First-principles data

According to r2SCAN meta-GGA, interstitial Co (Co_i) in monoclinic HfO2 (total spin moment of 1 μB in the -2 charge state and 0 μB in the -3 charge state) (remark: one charge is never the lowest (negative U); may be a broken-symmetry spin state; such barriers missed their lab check, and real ones can be far lower) has a classical activation energy for electron capture at charge -2, from the CC diagram of 0.07 eV and an E_b (Marcus), electron capture, q = -2 of 0.07 eV.